Simulation summary

Calculations on 6H-BaFeO$_{3}$ with r²SCAN+U yield a formation energy of -2.19 eV atom⁻¹.